Simulation summary

Compound & Method & Remark & Length of the breaking Al-C bond in the transition state [Å] & ν$_{imag}$ of the transition state (magnitude, slab frozen) [1/cm] & Bader charge on the adsorbate in the transition state (net) [e] & Zero-point energy correction to the forward activation energy [eV] \\
\hline
reaction Al(CH3CH(CH2)CH3)(N(CH3)2)* → Al(N(CH3)2)* + CH3CH(CH2)CH3* on Al/Sc-terminated Al3Sc(111) & rev-vdW-DF2 & the barrier may be too low, as DFT didn't follow the whole path & 2.81 & 87 & -1.06 & -0.03 \\